DFT results

r²SCAN+rVV10 gives the etch step (*Si)2(*SiCl)SiCl → the surface without it + SiCl2(g) (SiCl2 leaving, with its neighbour's Cl; biaxially strained by -2%) on Si(100)-(2×1), with one Cl on each dimer atom (1.14 nm² cell) (remark: for the first to leave a perfect terrace) a Δμ per cell along the outward normal (final minus initial surface, any gaseous product removed) of 0.06 e Å.

r²SCAN+rVV10 predicts that the etch step (*N)2SiF2 + HCOOH(g) → (*N)SiF2(OCHO) + *NH (HCOOH breaking the Si-N back bond; once the site has reacted with 1 HF; the site also has a dative bond to *NH2) on β-Si₃N₄(0001) with surface group densities of 6.0 nm⁻² for NH₂ and 6.0 nm⁻² for NH (1.50 nm² cell) (remark: other bonds change too) has a change in surface-normal dipole per cell with products adsorbed vs. the pre-reaction surface (outward positive) of -0.13 e Å.

r²SCAN+rVV10 gives the etch step (*O)2SiF2 + CHF3(g) → (*O)SiF3 + *OCHF2 (CHF3 breaking the Si-O back bond; once the site has reacted with 1 HF) on α-cristobalite SiO₂(101) slab terminated with F at an areal density of 4.9 nm⁻² (1.63 nm² cell) a change in surface-normal dipole per cell with products adsorbed vs. the pre-reaction surface (outward positive) of -0.08 e Å.

r²SCAN+rVV10 gives the etch step (*Ge)3GeBr + HBr(g) → (*Ge)2GeBr2 + *GeH (HBr breaking the Ge-Ge back bond) on Ge(111), with one Br on each top Ge atom (1.25 nm² cell) a change in the slab's outward dipole per simulation cell on going from the unreacted surface to the saddle point of 0.05 e Å, a net charge on the reacting Br atom at the transition state from Hirshfeld population analysis of 0.06 e, a net charge on the reacting H atom at the transition state from Hirshfeld population analysis of -0.02 e and a change in surface-normal dipole per cell with products adsorbed vs. the pre-reaction surface (outward positive) of 0.01 e Å.

r²SCAN+rVV10 predicts that the etch step F2(g) → F (on a further Si) + F (on the site's own Si), with the surface's Ge-Si (the named bond) parted (the first reaction of F2 near the Si-Ge back bond of (*Ge)2(*GeH)SiH) on (2×1)-reconstructed Si₀.₅Ge₀.₅(100) surface with each dimer atom terminated by one hydrogen atom (at a site with one Ge that starts bonded to Si at 2.39, Si at 2.40, Si at 2.44 and Ge at 2.45 Å, 1.22 nm² cell) (remark: one random arrangement of the alloy) has a change in surface-normal dipole per cell with products adsorbed vs. the pre-reaction surface (outward positive) of -0.17 e Å.

r²SCAN+rVV10 gives a neutral In atom on Si's site in H-terminated Si(110) (1.25 nm² cell) a change in the cell's outward dipole (with In in the top atomic layer, from the slab with In in the sixth atomic layer) of -0.25 e Å, a change in the cell's outward dipole (with In in the second atomic layer, from the slab with In in the sixth atomic layer) of -0.15 e Å, a change in the cell's outward dipole (with In in the third atomic layer, from the slab with In in the sixth atomic layer) of -0.13 e Å, a change in the cell's outward dipole (with In in the fourth atomic layer, from the slab with In in the sixth atomic layer) of -0.09 e Å and a change in the cell's outward dipole (with In in the top atomic layer, without that site's H, from the slab with In in the sixth atomic layer) of 0.03 e Å.

r²SCAN+rVV10 gives the etch step *Al + *OH + HBr(g) → *Al-Br + H2O(g) (HBr turning OH into H2O) on slab of AlN(10-10) with one OH adsorbed at each top-layer Al site and one H at each top-layer N site (0.93 nm² cell) (remark: the surface is metastable, as it has a lower form) a Δμ per cell along the outward normal (final minus initial surface, any gaseous product removed) of -0.18 e Å.

r²SCAN+rVV10 gives the etch step (*C)3SiF + H(g) → Si-H-C, with the radical bridging the two atoms whose bond has parted (H• breaking the Si-C back bond, from the C side) on 4H-SiC(0001) slab whose top-layer Si atoms are each capped with a single F (0.98 nm² cell) (remark: on the hexagonally stacked one of this polytype's two terraces) a Δμ per cell along the outward normal (final minus initial surface, any gaseous product removed) of 0.09 e Å.

r²SCAN+rVV10 gives the etch step CF4(g) → CF3 (on 1 Ga and 1 N) + F (on 1 Ga) (CF4 breaking its C-F bond) on bare GaN(10-10) (0.99 nm² cell) a change in surface-normal dipole per cell with products adsorbed vs. the pre-reaction surface (outward positive) of -0.40 e Å.